Task: estimate the ωB97X-D3(BJ) result for gaseous ZnMe(nPr)⁺ (doublet, cation of: methyl(propyl)zinc).
Answer: vibrational zero-point energy 3.446 eV

Task: estimate the ωB97X-D3(BJ) result for gaseous GaH(NEtMe) (name: (ethylmethylamido)hydridogallium).
Answer: vibrational zero-point energy 3.178 eV

Q: What does ωB97X-D3(BJ) give for gaseous SnCl4(SMe2)⁻ (doublet, anion of: tetrachloro(dimethyl sulfide)tin)?
A: The vibrational zero-point energy is 2.221 eV.

Q: What does ωB97X-D3(BJ) give for gaseous Rh(O)H⁻ (doublet, anion of: hydridooxorhodium) (remark: a ground state's spin is unsure)?
A: The vibrational zero-point energy is 0.206 eV.

Q: What does ωB97X-D3(BJ) give for gaseous AlMe3(SMe2)⁺ (doublet, cation of: (dimethyl sulfide)trimethylaluminium)?
A: The vibrational zero-point energy is 5.000 eV.

Task: estimate the ωB97X-D3(BJ) result for gaseous VOF (name: fluorooxovanadium).
Answer: vibrational zero-point energy 0.115 eV

Q: What does ωB97X-D3(BJ) give for gaseous Mg(SiH3)Cl (name: chloro(silyl)magnesium)?
A: The vibrational zero-point energy is 0.697 eV, the lowest harmonic vibrational frequency is 85 cm-1 and the largest harmonic wavenumber is 2217 cm-1.

Q: What does ωB97X-D3(BJ) give for gaseous ReOCl3⁺ (doublet, cation of: trichlorooxorhenium)?
A: The vibrational zero-point energy is 0.207 eV, the lowest harmonic vibrational frequency is 65 cm-1 and the largest harmonic wavenumber is 1140 cm-1.